First-principles data

Compound & Space group & Theory & Theoretical band gap [eV] \\
\hline
AuSbTe & P213, #198 & HSE06 & 0.00 \\
ZrIBr & R3m, #160 & HSE06 & 1.07 \\